Calculated properties

According to r²SCAN ΔSCF on r²SCAN+rVV10 geometries, a surface Co atom (bonded to 9 Co, and to O and C of the adsorbate; 0.1 Å above the adsorbate-free surface's top heavy atom) beside the adsorbed product of the step W(CO)5* → W(CO)4* + CO* (earlier: W(CO)6 dissociates at its bond to CO) on pristine Co(0001) (adsorbate coverage of 1.19 per nm²) (remark: its lab check passed, but had no case like this; its calibration, in a metal, may not carry over; the product may have lower forms; about the mean of a spin-split line) has a Co 2p3/2 BE (vs. EF, one-point calibration to experiment) of 778.32 eV.